Calculated properties

When a Si-site vacancy neighboring substitutional P on the Si site in alpha-quartz O2Si (spin-polarized, total moment 1 μB at charge state 0 and 0 μB at charge state -1, not the lowest-energy structure but a metastable one at charge state -1) is calculated with DD-r²SCAN (remark: the carrier moves to other atoms on the way, and a lower barrier may exist; one vibration describes it poorly; such barriers missed their lab check, and real ones can be far lower), the Marcus barrier for valence-band hole capture by the -1 charge state is 1.72 eV.
We ran DD-r²SCAN on an interstitial H atom neighboring substitutional Zn on the Al site in sapphire (Al2O3) (net spin moment: 2 μB for charge +2, 1 μB for charge +1) (remark: it has rearranged away from the named sites; one vibration describes it poorly; the carrier changes its orbital on the way; such barriers missed their lab check, and real ones can be far lower) and found that its Marcus barrier for valence-band hole capture by the +1 charge state is 0.01 eV.
We ran HISS on interstitial O neighboring an interstitial H atom in beta-Ga2O3 (C2/m, No. 12) (spin-polarized, total moment 1 μB at charge state 0 and 0 μB at charge state -1, not the lowest-energy structure but a metastable one at charge state -1) (remark: one charge is never the lowest (negative U); the host also self-traps holes; such barriers missed their lab check, and real ones can be far lower) and found that its Marcus barrier for valence-band hole capture by the -1 charge state is 0.10 eV.
We ran DD-r²SCAN on a Zn-site vacancy neighboring substitutional In on the Zn site in wurtzite OZn (P6_3mc, No. 186) (net spin moment: 2 μB for charge +1, 1 μB for charge 0) (remark: such barriers missed their lab check, and real ones can be far lower) and found that its activation barrier for capture of an electron at charge +1, Marcus model is 0.65 eV and its Marcus barrier for valence-band hole capture by the 0 charge state is 0.00 eV.